First-principles data

[DFT (r2SCAN)] Cu2InO4 [I41/a], (110) surface, ending in O over In, from the bulk band edges: ionization potential (IP) = 6.17 eV